{"formula": "hexagonal magnesium diboride", "xc": "HSE12", "N(E) within ~0.4 eV of E_F [states/eV per atom]": 0.177}
{"formula": "monoclinic Cu2SO5", "sg": "C2/m, No. 12", "case": "P at the O position (P_{O}) (site 3 of 4), site fraction 1/20", "xc": "DFT-PBEsol", "remark": "doubtful: the moment doesn't fit the electron count, so bands are partly filled on this k-mesh", "N(E) within ~0.4 eV of E_F [states/eV per atom]": 0.283, "spin polarisation of the electronic states near the Fermi level [%]": -10.39, "total magnetic moment per cell [Bohr magnetons]": 4.788, "maximum local spin moment [Bohr magnetons]": 0.626}
{"formula": "orthorhombic dimanganese boride", "sg": "Fddd, No. 70", "xc": "r2SCAN+rVV10", "N(E) within ~0.4 eV of E_F [states/eV per atom]": 0.926}
{"formula": "tetragonal Y2SiS", "sg": "I4_1/amd, No. 141", "xc": "r2SCAN+D3(BJ)", "N(E) within ~0.4 eV of E_F [states/eV per atom]": 0.218}